First-principles data

compound & space group & case & theory & theoretical Eg [eV] \\
\hline
Ba2Zr6BCl17 & I4/m & at 1.5 GPa & PBE0@PBE & 2.4 \\
Al3GaP2Sb2 & P-4m2, No. 115 & (001) biaxial strain, ε∥ = +3%, ε⊥ = 0 & PBE0 & 2.0 \\
SnSi5Ge6 & Pm & +3.6% shear strain between [010] and [100] & HSE06 hybrid DFT & 0.7 \\
BiSc3O6 & R3, No. 146 & ordering with R3 symmetry, 50% of pairs unlike & GGA-PBE & 3.1 \\